r2SCAN meta-GGA run on Ba₄Zn₃F₁₄ (No. 189) finished: ⟨V_Bader⟩(Ba) = 22.9 Å^3, ⟨V_Bader⟩(Zn) = 9.4 Å^3, ⟨V_Bader⟩(F) = 14.5 Å^3
r2SCAN meta-GGA run on SrPd₄Sn₂ (No. 136) finished: ⟨V_Bader⟩(Sr) = 18.5 Å^3, ⟨V_Bader⟩(Pd) = 20.1 Å^3, ⟨V_Bader⟩(Sn) = 20.9 Å^3
r2SCAN meta-GGA run on Al₃O₃N (No. 166) finished: ⟨V_Bader⟩(Al) = 3.4 Å^3, ⟨V_Bader⟩(O) = 12.8 Å^3, ⟨V_Bader⟩(N) = 14.8 Å^3
r2SCAN+U run on GdBi₃Cr₄O₁₂ (No. 6) finished: ⟨V_Bader⟩(Gd) = 13.9 Å^3, ⟨V_Bader⟩(Bi) = 16.1 Å^3, ⟨V_Bader⟩(Cr) = 7.5 Å^3, ⟨V_Bader⟩(O) = 11.5 Å^3